First-principles data

Crystal	Case	Theory	Remark	NQCC C_Q for ¹⁷O [MHz]
melt-quenched amorphous InGaZnO4 (quench rate 270 K/ps)	O atom (bonded to 2 In and 1 Ga; 2.99 Å from the defect) at an O vacancy holding one H (charge +1; as H on metal; the missing O was bonded to 2 In and 1 Ga; nearest metals Ga at 1.9 Å, In at 2.1 Å, In at 2.5 Å, Ga at 3.5 Å and In at 3.5 Å)	HSE06 on r2SCAN geometries	such values missed their lab check; a learned potential made the glass	6.35